| Crystal | Space group | Method | Result |
|---|---|---|---|
| orthorhombic niobium tungsten oxide NbW<sub>3</sub>O<sub>8</sub> | Imm2 | r²SCAN+U | shear modulus 75 GPa; Young's modulus 205 GPa |
| tetragonal YCo intermetallic | I4<sub>1</sub>/amd | r2SCAN | shear modulus 39 GPa; Young's modulus 98 GPa |
| orthorhombic scandium iridium aluminum boride Sc<sub>2</sub>Ir<sub>5</sub>AlB<sub>2</sub> | Cmmm | r2SCAN | shear modulus 105 GPa; Young's modulus 274 GPa |
| NaNi3O6 | C2/m | r²SCAN+U+rVV10 | shear modulus 47 GPa |